Calculated properties

| formula | case | functional | remark | excess energy over a mechanical mixture of 0.25 perovskite BaTiO3 and 0.75 perovskite LaAlO3 [meV per formula unit] |
|---|---|---|---|---|
| (La, Al) co-substituted perovskite BaTiO3 (6 La on Ba sites and 6 Al on Ti sites per 8 formula units) | one quasi-random structure, cell and atomic positions fully optimized | HSE06 on r2SCAN+rVV10 geometries | not checked against measurements | 115.5 |